| formula | symmetry | system | functional | result |
|---|---|---|---|---|
| K3GeSe3 | C2/m, #12 | at T = 300 K | r2SCAN+rVV10 | κL along a 0.58 W/mK; lattice thermal conductivity along the b axis 0.49 W/mK; κL,c 0.55 W/mK |
| Li4Ca2MgSi2N6 | C2/m | at 300 K | r2SCAN | κL along a 7.1 W/mK; lattice thermal conductivity along the b axis 7.0 W/mK; κL,c 7.3 W/mK |
| YSiF7 | P21 | at 600 K | r2SCAN | κL 1.5 W/mK; isotopically pure lattice thermal conductivity 1.5 W/mK; κ_lat (grain size 100 nm) 1.4 W/mK; lattice thermal diffusivity αL 0.47 mm²/s; heat capacity at constant volume (Cv) 3.10 MJ/(m³ K); heat-capacity-weighted anharmonic phonon linewidth as a percentage of frequency 6.0 |
| KLi6BiO6 | R-3m, #166 | at T = 600 K | r2SCAN | κL along a 3.4 W/mK; lattice thermal conductivity along the b axis 3.4 W/mK; κL,c 3.8 W/mK |
| monoclinic GeAs | C2/m, #12 | at T = 600 K | r2SCAN+rVV10 | κL 6.8 W/mK; isotopically pure lattice thermal conductivity 6.9 W/mK; κ_lat (grain size 100 nm) 4.1 W/mK; lattice thermal diffusivity αL 3.9 mm²/s; heat capacity at constant volume (Cv) 1.72 MJ/(m³ K); heat-capacity-weighted anharmonic phonon linewidth as a percentage of frequency 1.1 |
| Ba2TiS4 | Pnma, #62 | at T = 300 K | r2SCAN+rVV10 | κL 0.54 W/mK; isotopically pure lattice thermal conductivity 0.54 W/mK; κ_lat (grain size 100 nm) 0.49 W/mK; lattice thermal diffusivity αL 0.39 mm²/s; heat capacity at constant volume (Cv) 1.39 MJ/(m³ K); heat-capacity-weighted anharmonic phonon linewidth as a percentage of frequency 7.2 |
| NaBa3RuO6 | R-3c, #167 | at T = 300 K | r2SCAN | κL 4.1 W/mK; isotopically pure lattice thermal conductivity 4.1 W/mK; κ_lat (grain size 100 nm) 2.7 W/mK; lattice thermal diffusivity αL 1.9 mm²/s; heat capacity at constant volume (Cv) 2.20 MJ/(m³ K); heat-capacity-weighted anharmonic phonon linewidth as a percentage of frequency 2.1 |
| BiGa2AlSe6 | C2/c | at 300 K | r2SCAN+rVV10 | κL 0.95 W/mK; isotopically pure lattice thermal conductivity 0.96 W/mK; κ_lat (grain size 100 nm) 0.75 W/mK; lattice thermal diffusivity αL 0.69 mm²/s; heat capacity at constant volume (Cv) 1.37 MJ/(m³ K); heat-capacity-weighted anharmonic phonon linewidth as a percentage of frequency 2.0 |